r2SCAN predicts that hexagonal Y₃Rh₉Si₂Sb₃ in P6̄2m has a colour CIELAB (L*) of 77, a colour CIELAB (a*) of 0.00, a colour CIELAB (b*) of 4 and a colour CIELAB (C*) of 4.
r²SCAN+rVV10 gives monoclinic CsPbVS₄ in P2₁/m an electron mass (along a) of 2.2 m_e and an electron mass (along b) of 2.8 m_e.
r²SCAN+rVV10 predicts that triclinic CsPbPuCl₆ in P1 has a nearest neighbours (Pu–Cl) of 2.70 Å, a nearest neighbours (Pb–Cl) of 2.82 Å and a nearest neighbours (Cs–Cl) of 3.35 Å.
r2SCAN gives Ti3FeCo4 in P4/mmm a magnetic moment of 0.93 μB/atom.
r²SCAN+U+rVV10 gives C10H22CoN4O16P4 in P-1 a Curie Weiss temperature of -0.19 K.
r²SCAN+U gives orthorhombic NiAlF₅ in Immm a mean Bader basin volume (Ni) of 9.5 Å³, a mean Bader basin volume (Al) of 2.9 Å³ and a mean Bader basin volume (F) of 13.4 Å³.
r²SCAN shifted to the HSE06 gap gives RbNaNpF6 in P-31c an onset of direct absorption at 1 per μm of 7.76 eV, a calculated onset above band gap of 3.54 eV, an onset of direct absorption at 10 per μm of 8.07 eV, a direct absorption at 589 nm of 0.00 per μm and an efficiency of an ideal solar cell 0.5 μm thick by direct absorption of 0.0 %.
r2SCAN gives Ba8Pt2AuIn in P2/m a states at Fermi level with spin-orbit coupling of 0.79 per eV per atom.
r²SCAN+rVV10 gives Ca(NH3)2(BH4)2 in Pbcn a mean Bader charge (Ca) of 1.61 e, a mean Bader charge (B) of 1.77 e, a mean Bader charge (N) of -1.20 e and a mean Bader charge (H) of -0.20 e.
r2SCAN predicts that tetragonal CaPd₄Si₄ in P4₂/nmc has an electrons per atom (filled shells, Pd 4d) of 9.3, a band centre from the Fermi level (filled shells, Pd 4d) of -4.29 eV, an electrons per atom (filled shells, Si 3p) of 3.0 and a band centre from the Fermi level (filled shells, Si 3p) of -4.16 eV.
r²SCAN+rVV10 gives rhombohedral Ba₂RhCu in R3m a reflectance (450 nm) of 46 %, a reflectance (550 nm) of 45 %, a reflectance (633 nm) of 40 % and a reflectance (650 nm) of 40 %.
r²SCAN+U predicts that orthorhombic Ni₅HfO₄(BO₃)₂ in Pnma has a Neel temperature of 52 K, a mean field temperature of 140 K, a Curie Weiss temperature of -26 K, a magnon bandwidth of 44 meV, a fastest magnon speed of 3.9 km/s and a slowest magnon speed of 1.8 km/s.
r²SCAN+U predicts that rhombohedral CaMn₄O₈ in R3̄m has a permittivity at 633 nm (ε1) of 5.3 and a permittivity at 633 nm (ε2) of 1.1.
r²SCAN+rVV10 gives monoclinic RbAgZn₂Cl₆ in C2/c a hole mass (at 23° from c) of 9.7 m_e, a hole mass (along b) of 12 m_e and a hole mass (at 3° from [101]) of 13 m_e.
r2SCAN predicts that orthorhombic TiNbMo in Fmm2 has a unscreened plasma energy of free electrons of 5.64 eV, a least unscreened plasma energy over polarisations of 5.07 eV, a lowest plasmon of 10.55 eV, a plasmonic quality −ε1/ε2 at 633 nm of 0.20, a sunlight absorbed by an opaque piece of 32 % and a daylight through a 10 nm film of 18 %.
r²SCAN+rVV10 predicts that Cs2PaBr2Cl4 in C2/m has a nearest neighbours (Pa–Cl) of 2.64 Å, a nearest neighbours (Pa–Br) of 2.81 Å and a nearest neighbours (Cs–Cl) of 3.66 Å.